DFT results

- amorphous Ta2O5 between TiN(001) electrodes, model's 9 N atoms bonded to five Ti and one Ta in the electrode in a stack: PBEsol on r2SCAN geometries (remark: atoms' shifts narrowly missed their lab check; one small model of the interface) mean initial-state N 1s binding energy shift relative to the electrode-interior average 0.20 eV, minimum initial-state N 1s binding energy minus the mean value inside the electrode -0.01 eV, highest N 1s binding energy shift without final-state screening, with zero at the mean line in the electrode interior 0.41 eV